DFT results

Formula & Symmetry & Case & Functional & Remark & Result \\
\hline
Ti8Pt intermetallic & I4/mmm, tetragonal & - & SCAN+rVV10 & - & density of states N(E) averaged over approximately EF ± 0.2 eV 1.719 states/eV per atom \\
PdSn4 intermetallic & Ccce, orthorhombic & uniaxial [100] strain of +2% & AM05 & doubtful & density of states N(E) averaged over approximately EF ± 0.2 eV 0.415 states/eV per atom \\
Ni3P2 (nickel phosphide) & P-4m2, tetragonal & - & optB86b-vdW & - & density of states N(E) averaged over approximately EF ± 0.2 eV 0.740 states/eV per atom \\
Hf6SnBi2 intermetallic & P-62m, hexagonal & - & r²SCAN+SOC & - & density of states N(E) averaged over approximately EF ± 0.2 eV 0.428 states/eV per atom \\
BiMg6SbN & F-43m, cubic & +3% biaxial strain in (001), no Poisson relaxation & SG4 & - & density of states N(E) averaged over approximately EF ± 0.2 eV 0.367 states/eV per atom; strain energy Es 11.42 meV per atom; average in-plane normal stress (+ tensile, − compressive) 2.947 GPa \\
Sb3Se2S2 & C2/m, monoclinic & - & DFT-PBEsol & - & density of states N(E) averaged over approximately EF ± 0.2 eV 0.345 states/eV per atom \\
NbSn2SSe5 & P3m1 & at 1.5 GPa & OFR2 & - & density of states N(E) averaged over approximately EF ± 0.2 eV 0.274 states/eV per atom \\
NiRhAl4 intermetallic & P3m1, trigonal & - & SCAN & doubtful & density of states N(E) averaged over approximately EF ± 0.2 eV 0.408 states/eV per atom \\